Computed values

1T-PtTe2, dilute Co solute
functional: r²SCAN+rVV10
remark: it replaces Pt
solution energy referenced to the solute chemical potential at saturation: 0.00 eV
solute misfit volume: -4.3 Å³ per solute atom

P2TeS8 (C2/m)
functional: r²SCAN+rVV10
first-neighbor distance r(P–S): 2.02 angstrom
NN S–S separation: 2.12 angstrom
first-neighbor distance r(Te–S): 2.67 angstrom

MoSbOF9(10-1) surface (P21/c), top layer O, then F, F (out of SbF2), Mo, 2 F, F, F, F, F, O, SbF (out of SbF2), F, SbF2 and Mo, from the bulk band edges
functional: r²SCAN+rVV10
CBM depth below vacuum: 5.62 eV

La3ZnAlS7 (P63), Mg replacing Al
functional: r²SCAN with HSE06 band edges
ZPL position for electron capture by a center of charge 0: 2.82 eV
Franck–Condon shift for electron capture at charge 0: 0.54 eV
average phonon energy ⟨ħω⟩ for electron trapping at a defect of charge 0: 29 meV
Huang–Rhys factor (lower bound) for electron capture in the 0 charge state: 18.6
classical CC-diagram barrier to nonradiative electron trapping by a defect of charge 0: 2.40 eV
emission maximum assuming radiative electron capture by a center of charge 0: 2.28 eV

fluorite CaF2, O-vacancy pair (O_{F}–v_{Ca})
functional: r²SCAN
remark: O_F–v_Ca(+1) can rearrange into a lower defect; the host may rearrange around O_F–v_Ca(+1); O_F–v_Ca can rearrange into a lower defect
(+2/+1) double donor level above the valence band: -0.39 eV

KCdZn2(BO3)2F(0001) surface (P-31c), top layer a half layer of KF, then Zn
functional: r²SCAN
direction-averaged surface stress (tensile positive): 0.1 N/m

K4Ge(P2S6)2(001) surface (C2/c), top layer KS, then 2 S, from the bulk band edges
functional: r²SCAN+rVV10
ionisation energy: 5.62 eV

alpha-SnO, S replacing O, in the growth that favours it most
functional: r²SCAN+rVV10 with HSE06 band edges
defect formation enthalpy with the Fermi energy at midgap: 1.59 eV

Zn2TiO4 (P4322), (001) surface, ending in half a plane of Zn over O, from the bulk band edges
functional: r²SCAN
ionisation energy: 6.43 eV

AgAlSiSe4 (I-4), missing Al atom
functional: r²SCAN+rVV10 with HSE06 band edges
remark: further charges may be stable
number of unpaired electrons in the +2 charge state: 1
number of unpaired electrons in the +1 charge state: 0.00
number of unpaired electrons in the -1 charge state: 0.00
number of unpaired electrons in the -2 charge state: 1
number of unpaired electrons in the -3 charge state: 0.00

Cu6GaO8(111) surface (Fm-3m), top layer 3 O, then Cu3Ga
functional: r²SCAN
E_vac − EF: 6.21 eV

Bi3InSe6 (R3m), missing Bi atom, site 3a at 0 0 0
functional: r²SCAN+rVV10 with HSE06 band edges
(+1/−3) transition level above the valence band: 0.34 eV
(+1/−3) transition level below the conduction band: 0.63 eV